Simulation summary

At the DFT (r2SCAN) level, interstitial Co diffusion in Mo3Si [Pm-3n, #223] shows a q_Bader(Co) at the transition state of -1.06 e, a magnetic moment of Co at the transition state of 0 μB, a saddle-point relaxation volume of 17.4 Å3, a shortest Co–Si separation in the transition-state geometry of 2.01 angstrom and a shortest Co–Mo separation in the transition-state geometry of 2.09 angstrom.